Computed values

formula & symmetry & case & method & remark & result \\
\hline
B-doped silica glass with B/Si = 4/15 (simulated as Si$_{30}$B$_8$O$_{72}$) & - & reaction B-O + HF → B-F + H-O of one molecule with one B-O bond, at one 1.37 Å bond picked for a low transition state, with the attacked B bonded to 3 O, and the leaving O to 1 B and 1 Si at an angle of 125° to the bond, at the transition state & r²SCAN+rVV10 & the glass is a bond-switching model; the attacked bond doesn't fully break & atoms-in-molecules (AIM) charge on the B undergoing attack 2.44 e; Bader charge on the leaving O atom -1.57 e; Bader effective charge of the F atom originating from the molecule -0.77 e; Bader charge on the transferred H atom 0.70 e \\
TaP & #109 & isolated [100] nanowire with a diameter of 0.78 nm, made, 10 atoms per repeat, as Ta5P5, 300 K, current along the wire & PBEsol + non-self-consistent spin-orbit coupling on rescaled r²SCAN geometries & not checked against measurements; very sensitive to the Fermi level & G$_{ball}$ (ΔE$_F$ = -0.2 eV) 4.13 G₀; G$_{ball}$ (ΔE$_F$ = -0.1 eV) 2.50 G₀; G$_{ball}$ (ΔE$_F$ = +0.1 eV) 3.78 G₀; G$_{ball}$ (ΔE$_F$ = +0.2 eV) 3.98 G₀ \\
gaseous FeF & - & name: iron monofluoride & ωB97X-D3(BJ) & a ground state's spin is unsure & E$_{ZPE}$ 0.041 eV; harmonic wavenumber (ω$_e$) 654 cm-1 \\
rutile-structured TiO$_2$ & - & (101) film clamped to the lattice of WO2, space group P1 & HSE06 on r²SCAN+rVV10 geometries & not checked against measurements & calculated band gap E$_g$ 3.71 eV \\
Zr$_2$InN MAX phase & - & r2SCAN structure & r²SCAN + Boltzmann transport with a constant mean free path & this method missed its lab check & effective carrier density derived from the magnitude of the averaged Hall coefficient at 295 K 1.86 ×10²² cm⁻³; Hall mobility per nm of mean free path at 295 K 1.87 cm²/Vs \\
bare β-Si3N4(0001) & - & etch step CCl4(g) → CCl3 (near the surface, with no covalent bond to it) + Cl (on 1 Si), where the CCl3 is held as a cation (CCl4 breaking its C-Cl bond), 1.50 nm² cell & rev-vdW-DF2//r²SCAN+rVV10 & not checked against measurements; the surface is metastable, as it has a lower form & energy change on adsorption of the intact reactant (negative if bound) -0.86 eV; energy of the product state with respect to the non-interacting reactants -1.01 eV \\
In-Ga-Zn oxide (amorphous, 5:1:3 metal atomic ratio) & - & In atom (bonded to 6 O; 2.94 Å from the defect) at interstitial H (charge -1; as H on metal; nearest metals Zn at 1.6 Å, Zn at 1.7 Å, Zn at 2.9 Å, In at 2.9 Å and Ga at 3.0 Å) & HSE06 on r²SCAN geometries & such values missed their lab check, which had only other elements; a learned potential made the glass; usually not the lowest form at this charge & ¹¹⁵In NMR quadrupolar coupling parameter C_Q 198 MHz \\
bare α-Al2O3(0001) & - & N atom (in C8H24N4Ta; bonded to 2 C and Ta; one of 2 alike) of reacted Ta(NMe2)5 (split into C8H24N4Ta (on Al and O) and C2H6N (on Al)), coverage 0.73 per nm² & r²SCAN ΔSCF on r²SCAN+rVV10 geometries & not checked against measurements; other products may be lower & core-level N 1s binding-energy shift (relative to N bonded to 2 C and Ta in gaseous Ta(NMe2)5, the mean over its unlike such atoms) 0.99 eV; initial-state part of the N 1s shift (relative to N bonded to 2 C and Ta in gaseous Ta(NMe2)5, the mean over its unlike such atoms) 1.87 eV; final-state (screening) part of the N 1s shift (relative to N bonded to 2 C and Ta in gaseous Ta(NMe2)5, the mean over its unlike such atoms) -0.88 eV \\
the reaction Al(N(CH3)2)I2* → AlI2* + N(CH3)2* on Al-terminated θ-CuAl2(001) & - & - & harmonic transition-state theory on rev-vdW-DF2 & this method missed its lab check on barriers & log10 of the rate constant of the forward reaction in s⁻¹ at 200 °C 4.4; log10 of the rate constant of the forward reaction in s⁻¹ at 300 °C 6.0; log10 of the rate constant of the forward reaction in s⁻¹ at 400 °C 7.1; log₁₀(k_−1/s⁻¹), reverse step, per site with θ = 1 for each reacting adsorbate, T = 300 °C 7.3; common logarithm of the reaction probability per molecule striking the surface from the gas at 300 °C 0.0 \\
gas-phase reaction NbF5(AsH3) → NbF5 + AsH3 & - & - & ωB97M(2)//PBE0-D3(BJ) & not checked against measurements & bond dissociation enthalpy at 298 K 39.9 kJ/mol \\
vanadium-substituted Se site in free-standing monolayer 2H-WSe$_2$ & - & - & DFT-HSE06 & such sites, shapes and spins missed their lab check & distance from V to the nearest W atom, charge state q = +1 2.63 Å; net Bader charge of V in the +1 charge state 0.95 e; distance from V to the nearest W atom, charge state q = 0 2.62 Å; net Bader charge of V in the 0 charge state 0.89 e; distance from V to the nearest W atom, charge state q = -1 2.63 Å; net Bader charge of V in the -1 charge state 0.83 e \\
conversion of [TaF$_3$(OH)$_2$(H$_2$O)] to [TaF$_4$(OH)(H$_2$O)] in water with uptake of HF and release of H$_2$O & - & - & ωB97M-V/C-PCM//B3LYP-D4 with no outer waters & not checked against measurements, and ωB97M-V/SMD's mean absolute error on binding constants is 8.1 log units & log K$_{eq}$ at 25 °C 7.9 \\